DFT results

[WC] SmPdGa3 (I-4m2): N(E) within ~0.2 eV of E_F = 2.656 states/eV per atom, near-E_F spin polarization = 81.79 %, largest single-site spin moment (m_max) = 5.597 Bohr magnetons